{"compound": "elementary step AlCl3* → AlCl2* + Cl* on the Cl-precovered (10.0 per nm²) Al-terminated Al3Ti(110) surface", "system": "1.4 nm² surface supercell", "method": "optB88-vdW//rev-vdW-DF2", "remark": "the same calculation in rev-vdW-DF2 missed its lab check on clean surfaces' barriers; the layer has a lower arrangement that the search missed; the surface itself rearranges; the layer rearranges into a higher form than its reference, and a lower one may exist; may include a further rebuilding of the surface; only an estimate, as no saddle converged; a reactant or product has no intact minimum", "transition-state energy referenced to the vapor-phase reactant [eV]": 2.27, "transition-state energy relative to that on the clean surface, both referenced to the gas phase [eV]": 4.06}
{"compound": "a single Ir adatom on monolayer h-BN under 1.5% of biaxial tension", "method": "rev-vdW-DF2", "remark": "the same calculation in r2SCAN+rVV10 missed its lab check on metal adatoms; functionals disagree on its spin", "ΔE_ads from the free atom (negative = exothermic) [eV]": -1.415}
{"compound": "amorphous SiO2 of ordinary density, built by bond switching", "system": "reaction Si-O + HCl → Si-Cl + H-O of one molecule with one Si-O bond, at one 1.61 Å bond picked as typical, with the attacked Si bonded to 4 O, and the leaving O to 2 Si at an angle of 146° to the bond, with the molecule beside it, before it reacts", "method": "r²SCAN+rVV10", "remark": "the glass is a bond-switching model", "Si–O distance for the scissile bond (attacked to departing atom) [angstrom]": 1.60, "distance between the attacked Si and the Cl of the molecule [angstrom]": 3.16, "distance between the Cl of the molecule and the transferred H [angstrom]": 1.28, "interatomic distance between the departing O and the migrating H [angstrom]": 3.85}
{"compound": "chd adsorbed on Rh(111) precovered with 1.9 (MeCp) per nm²", "system": "1.57 nm² cell, chd: 1,3-cyclohexadiene", "method": "RPBE//rev-vdW-DF2", "remark": "the same calculation in rev-vdW-DF2 missed its lab check on clean surfaces", "ΔE_ads (negative for stable adsorption) [eV]": -0.06}
{"compound": "amorphous In-Ga oxide (In:Ga = 1:1)", "system": "O atom (bonded to 3 In and 1 Ga; 3.06 Å from the defect) at an O vacancy holding one H (charge +1; as H on metal; the missing O was bonded to 1 In and 2 Ga; nearest metals Ga at 1.6 Å, In at 2.2 Å, Ga at 2.8 Å, In at 3.4 Å and Ga at 3.6 Å)", "method": "r²SCAN", "remark": "not checked against measurements; a learned potential made the glass; includes a lasting rearrangement of the glass; without the cell's charged background, about 0.2 eV higher per unit of positive charge; with the core hole its sign may differ", "O 1s binding energy shift in the initial-state approximation, relative to the O mean in the pristine film [eV]": 0.48, "initial-state O 1s core-level binding energy shift relative to the same atom in the defect-free structure [eV]": 0.22}
{"compound": "amorphous HfO2 with 6.7 OH groups/nm²", "system": "Hf atom (in C4H12HfN2; bonded to 2 N, and to 4 O of the surface) of the adsorbed product of the step O-H* + O-Hf(NMe2)3* → (O)2Hf(NMe2)2* + HNMe2 (earlier: Hf(NMe2)4 binds at O-H and loses NMe2 as HNMe2), at a coverage of 0.84/nm²", "method": "PBEsol ΔSCF on r²SCAN+rVV10 geometries", "remark": "its lab check passed, but had no case like this; one small patch, and a learned potential made the glass; the product may have lower forms; less sure for a transition metal in a compound", "ΔBE(Hf 4f7/2) vs. the substrate peak [eV]": -0.27}
{"compound": "a-InGaZnO (In:Ga:Zn = 1:3:2)", "system": "O atom (bonded to 2 Ga and 1 Zn; 3.31 Å from the defect) at an O vacancy with one H 2.1 Å away (charge -1; as H on metal; the missing O was bonded to 1 In, 1 Ga and 1 Zn; the metals nearest to the vacant site are Zn at 1.5 Å, Ga at 1.6 Å, In at 2.4 Å, Ga at 3.1 Å and Zn at 3.3 Å)", "method": "r²SCAN", "remark": "not checked against measurements; a learned potential made the glass; the structure isn't a minimum in HSE06; metals trap two of the electrons, and in HSE06 such forms are almost never as stable as charge +1; without the cell's charged background, about 0.2 eV higher per unit of positive charge; with the core hole its sign may differ", "O 1s binding energy shift in the initial-state approximation, relative to the O mean in the pristine film [eV]": 0.27, "initial-state O 1s core-level binding energy shift relative to the same atom in the defect-free structure [eV]": 0.13}
{"compound": "In2O3 (Ia-3) with Bi on 6.25% of the In sites (1.9×10²¹ cm⁻³)", "system": "periodic array of neutral dopants, site beside 6 O, at the undoped r2SCAN lattice, site symmetry -3, no spin-orbit coupling", "method": "TASK on r²SCAN geometries", "remark": "not checked against measurements; another form is close in energy, and other methods may prefer it", "ΔE on doping of the lowest split VBM level [eV]": -0.087, "VBM spectral weight (lowest split component) [%]": 55, "energy shift upon doping of the second-lowest component of the split valence band maximum [eV]": 0.002, "share of the valence-band-edge spectral weight in the second-lowest split level [%]": 39}
{"compound": "OH-terminated monoclinic ZrO2(001) (7.5 bridging OH nm⁻²)", "system": "gain peak (mostly the O-H stretch of hydrogen-bonded OH bonded to two Zr; the higher in wavenumber of 2 such) in the infrared difference spectrum (after less before, reacting groups only, field normal to the surface, 20 cm-1 line width) of the step O-H* + MoO2Cl2 → O-MoO2Cl* + HCl, 1.1 nm² supercell", "method": "r²SCAN+rVV10", "remark": "such values missed their lab check in r2SCAN+rVV10; the product may have lower forms", "vibrational frequency in the harmonic approximation [1/cm]": 3441}
{"compound": "reaction AlH2(Me-amd)* → AlH(Me-amd)* + H* on Al-terminated NiAl(100)", "system": "Me-amd: N,N'-dimethylacetamidinate", "method": "RPBE//rev-vdW-DF2", "forward barrier E_a,fwd, referenced to the adsorbed reactant [eV]": 0.55, "transition-state energy referenced to the vapor-phase reactant [eV]": -1.46}
{"compound": "bare θ-TaN(0001), ending in Ta", "system": "C atom (in C2H6Si; bonded to 3 H and Si) of reacted SiMe3Cl (split into C2H6Si (on Ta), CH3 (on Ta) and Cl (on Ta)), at a coverage of 1.12/nm²", "method": "PBEsol ΔSCF on r²SCAN+rVV10 geometries", "remark": "its lab check passed, but had no case like this; the surface is metastable, as it has a lower form; other products may be lower", "C 1s binding energy (referenced to the Fermi level, calibrated to one measured line) [eV]": 284.14}
{"compound": "gaseous SiCl(OMe)", "system": "name: chloro(methoxo)silicon", "method": "G0W0@ωB97X-D3(BJ)//ωB97X-D3(BJ)", "remark": "not checked against measurements", "ionization energy of occupied level 8, counted from the highest, degenerate levels grouped [eV]": 23.3, "ionization energy of occupied level 9, counted from the highest, degenerate levels grouped [eV]": 24.9, "ionization energy of occupied level 10, counted from the highest, degenerate levels grouped [eV]": 31.8}
{"compound": "pristine (110) face of RuAl", "system": "ordered monolayer of the alkyne C20H38 (R-C≡CH → RCC* + ½ H2, R = octadecyl), coverage 3.19 molecules nm⁻², 2 per surface cell", "method": "optB88-vdW on rev-vdW-DF2 geometries", "remark": "not checked against measurements; r2SCAN+rVV10's magnetism here may be an artefact; noisy by about 0.05 eV", "substrate work function before coating [eV]": 4.92}
{"compound": "a-InGaZnO (In:Ga:Zn = 1:1:2)", "system": "O atom (neighbours Ga at 1.90 Å (which has 4 O), Zn at 1.94 Å (4 O), Ga at 2.06 Å (5 O), In at 2.41 Å (5 O)), defect-free, melt-quenched sample 8, broadened by 1 eV, energy scale aligned to the experimental peak of ZnO", "method": "LAK with a full core hole on r²SCAN geometries", "remark": "not checked against measurements; a learned potential made the glass", "O K-edge XANES peak height (absolute cross section, peak 1 of 3) [Mb]": 1.22, "σ_peak (O K-edge, 2nd of 3 peaks) [Mb]": 0.83, "photoabsorption cross-section σ at the 3rd of 3 O K-edge peaks [Mb]": 0.34}
{"compound": "Sc(acac)3 adsorbed on Al/Sc-terminated Al3Sc(111) precovered with 15.3 Al per nm²", "system": "2.03 nm² cell, acac: acetylacetonate", "method": "rev-vdW-DF2", "remark": "this method missed its lab check on clean surfaces; the surface itself rearranges; an adsorbed state may be short-lived", "ΔE_ads (negative for stable adsorption) [eV]": -2.09}
{"compound": "bare Al(111)", "system": "etch step CH3Cl(g) → CH3 (on 1 Al) + Cl (on 1 Al) (CH3Cl breaking its C-Cl bond), 1.10 nm² cell", "method": "RPBE//r²SCAN+rVV10", "remark": "not checked against measurements", "initial-state adsorption energy E_ads (negative values indicate binding) [eV]": 0.09, "reaction energy referenced to the separated reactants [eV]": -1.22}
{"compound": "indium-vacancy–hydrogen complex near the interface of an amorphous HfO2 film on amorphous In2O3", "system": "3.0 Å into the a-In2O3 from interface 1", "method": "r²SCAN", "remark": "one site in one model; includes a wider rearrangement of the stack; its depth differs with its charge; not checked against measurements", "dissociation energy for release of a free H atom, defect charge q = +1 in both initial and final states [eV]": 4.04}
{"compound": "amorphous Ga2O3 (a-Ga2O3)", "system": "Ga atom (with a share of the trapped electrons; neighbours O at 1.88, 1.96 and 2.01 Å; nearest metal Ga at 2.50 Å; 3.27 Å from the defect) at interstitial H (charge -1; as a hydroxyl; nearest metals Ga at 2.4 Å, Ga at 2.4 Å, Ga at 2.5 Å, Ga at 3.0 Å and Ga at 3.2 Å)", "method": "r²SCAN", "remark": "not checked against measurements; a learned potential made the glass; metals trap two of the electrons; without the cell's charged background, about 0.2 eV higher per unit of positive charge; with the core hole its sign may differ", "Ga 1s binding energy shift in the initial-state approximation, relative to the Ga mean in the pristine film [eV]": -0.22, "initial-state Ga 1s core-level binding energy shift relative to the same atom in the defect-free structure [eV]": -0.38}
{"compound": "amorphous ternary oxide containing indium and gallium in a mole ratio of 2 to 1", "system": "O atom (bonded to 2 In and 1 Ga; 3.67 Å from the defect) at interstitial H (charge +1; as a hydroxyl; nearest metals In at 2.6 Å, Ga at 2.6 Å, In at 2.7 Å, In at 2.8 Å and In at 3.5 Å)", "method": "HSE06 on r²SCAN geometries", "remark": "such values missed their lab check; a learned potential made the glass; the sign means little, as η is near 1", "nuclear quadrupole coupling constant C_Q of ¹⁷O [MHz]": -6.25}
{"compound": "Ge in place of one Si atom 2.1 Å below the Sc-terminated ScSi(010) surface", "system": "axes c < a < b", "method": "RPBE on rescaled rev-vdW-DF2 geometries", "remark": "the same calculation in rev-vdW-DF2 missed its lab check on pure metals; run without spin, though it may be magnetic", "E_sub (Ge replacing Si, solid Ge and Si as references) [eV]": 0.08}
{"compound": "rhombohedral LaAlO3", "space_group": "R-3c", "system": "N on O's site, net spin 0 μB at charge +3 and 1 μB at charge +2, in a metastable form at charge +2", "method": "HISS", "remark": "it has rearranged away from the named sites; one charge is never the lowest (negative U); from an extrapolated curve; such barriers missed their lab check, and real ones can be far lower", "classical e⁻ capture barrier (CCD curve crossing, q_initial = +3) [eV]": 0.02, "Marcus barrier for conduction-band electron capture by the +3 charge state [eV]": 0.02, "Marcus-theory energy barrier to hole capture, initial charge +2 [eV]": 2.32}
{"compound": "Cu3Pt", "space_group": "Pm-3m", "system": "(100) surface, L12 structure, 18.4 Å slab, relaxed in the 1×1 cell, cut between atomic planes 1.84 Å apart, with Cu and Pt outermost on one side and Cu on the other, on the side cut with Cu and Pt outermost, for the outermost Pt atom", "method": "r²SCAN", "outward displacement from the ideal bulk position [angstrom]": -0.01, "magnitude of the lateral shift from the unrelaxed bulk position [angstrom]": 0.00, "Bader effective charge Q [e]": -0.56, "minimum Pt-Cu distance [angstrom]": 2.581}
{"compound": "Ti_4 cluster on clean Si-Co-Si-trilayer-terminated CoSi2(111)", "system": "lowest-energy isomer identified, without surface reaction", "method": "r²SCAN+rVV10", "remark": "this method missed its lab check; the flat form isn't level", "cluster binding energy per atom vs. separated adatoms on the surface (positive = bound) [eV]": -1.04, "formation energy per atom with respect to bulk metal [eV]": -0.56, "mean adsorption energy per atom relative to free atoms (positive = exothermic) [eV]": 5.44, "binding energy relative to separate adsorbed clusters of 2 and 2 atoms (positive if bound) [eV]": 0.02}
{"compound": "homogeneous gas-phase protolytic reaction between SnClF3 and HF producing SnF4 and HCl", "method": "transition-state theory with Eckart tunneling on r²SCAN-D4//ωB97X-D3(BJ)", "remark": "the same calculation in ωB97M-V missed its lab check on rates", "log10 rate constant (cm3 molecule-1 s-1, 100 °C, high-P limit)": -17.3, "log10 rate constant (cm3 molecule-1 s-1, 200 °C, high-P limit)": -16.4, "log10 rate constant (cm3 molecule-1 s-1, 300 °C, high-P limit)": -15.8, "log10 rate constant (cm3 molecule-1 s-1, 400 °C, high-P limit)": -15.3}
{"compound": "amorphous ternary oxide containing gallium and zinc in a mole ratio of 5 to 1", "system": "H atom (neighbours Ga at 1.53 Å (which has 4 O); nearest O at 2.48 and 2.79 Å) at an O vacancy holding two H (charge 0; as two H on metals; the missing O was bonded to 3 Ga; nearest metals Ga at 1.9 Å, Ga at 2.1 Å, Ga at 2.6 Å, Ga at 3.0 Å and Ga at 3.4 Å)", "method": "HSE06 on r²SCAN geometries", "remark": "such values missed their lab check, which had only other elements; a learned potential made the glass", "C_Q(²H) [MHz]": 0.081, "quadrupole asymmetry parameter η": 0.02}
{"compound": "F-Si(100) surface (2×1, 1 F on each dimer atom)", "system": "etch step (*Si)2CF2 + HF(g) → (*Si)CHF2 + *SiF (HF breaking the C-Si back bond; once the site has reacted with 1 F2; C in place of the reacting Si atom), 1.18 nm² supercell", "method": "HSE06-D3(BJ)//r²SCAN+rVV10", "remark": "not checked against measurements", "reaction energy E_rxn of product formation at the best site located, referenced to infinitely separated reactants [eV]": -1.19}
{"compound": "tetragonal GeO2", "system": "(Si_Ge–Al_Ge) defect complex, charge 0, spin 1/2, about Cs symmetry, nucleus: Si with 6 O at 1.75 to 1.94 Å, part of the defect, 1.94 Å from the atom with the most spin", "method": "r²SCAN on HSE06 geometries", "Voronoi atomic spin population ρ [electrons]": -0.010}
{"compound": "CuAu-I ordered In0.5Ga0.5As", "system": "(V_As–Be_Ga) defect complex, In and Ga in alternate (001) planes (the real alloy is mostly random), charge +2, Cs symmetry, local vibrational mode: the 2nd highest of 3", "method": "RPBE at r²SCAN's lattice", "harmonic vibrational frequency (64-site supercell, single k-point) [1/cm]": 552}
{"compound": "wurtzite ZnO", "system": "Co_Zn, uncharged, 3 unpaired e⁻", "method": "HSE06", "on-site IFC of Co (softest axis) [eV/Å²]": 11.6, "Co self-force constant in the principal direction of intermediate stiffness [eV/Å²]": 12.3, "Co self-force constant along the stiffest principal axis [eV/Å²]": 12.3}
{"compound": "Ti-O bond cleavage of the Ti silicate cluster model Ti(OSiH3)2(OH)-OSiH3 by acid hydrolysis with H3O⁺ in water", "system": "extra explicit H2O: 3, etchant: 1 mol/L, reaction type: hydrolysis", "method": "ωB97M-V/SMD//B3LYP-D4", "remark": "this method missed its lab check; the change with temperature is unreliable; the metal has fewer neighbors than in many solids, so may react far more easily than its film; the metal may hold too few waters; ωB97M-V's barriers on metals are below measured ones; forms with a further bridge, which can be much lower, were left out", "overall free-energy barrier ΔG‡ (80 °C, largest climb from the reactants or any earlier minimum) [kJ/mol]": 63.6, "log10(k_Eyring/s⁻¹) per bond at 80 °C with 1 mol/L etchant": 3.5, "overall free-energy barrier ΔG‡ (160 °C, largest climb from the reactants or any earlier minimum) [kJ/mol]": 82.1, "log10(k_Eyring/s⁻¹) per bond at 160 °C with 1 mol/L etchant": 3.1}
{"compound": "amorphous In-Ga-Zn oxide (In:Ga:Zn = 2:1:3)", "system": "Zn atom (bonded to 4 O; 3.06 Å from the defect) at an O vacancy holding one H (charge -1; as H on metal; the missing O was bonded to 2 In and 2 Zn; nearest metals In at 1.4 Å, In at 2.3 Å, Zn at 2.4 Å, Zn at 3.1 Å and Zn at 3.1 Å)", "method": "LAK on r²SCAN geometries", "remark": "such values missed their lab check; a learned potential made the glass; it may ionize in a larger cell; metals trap two of the electrons, and in HSE06 such forms are almost never as stable as charge +1", "⁶⁷Zn quadrupole coupling constant (C_Q) [MHz]": 13.1}
{"compound": "amorphous Ga-Zn oxide (Ga:Zn = 1:1)", "system": "O atom (bonded to 2 Ga and 2 Zn; 3.29 Å from the defect) at an O vacancy (charge 0; the missing O was bonded to 2 Ga and 1 Zn; nearest metals Ga at 1.4 Å, Zn at 1.8 Å, Ga at 2.0 Å, Zn at 3.1 Å and Zn at 3.2 Å)", "method": "r²SCAN", "remark": "such values missed their lab check; a learned potential made the glass", "nuclear quadrupole coupling constant C_Q of ¹⁷O [MHz]": 2.54, "quadrupole asymmetry parameter η": 0.63}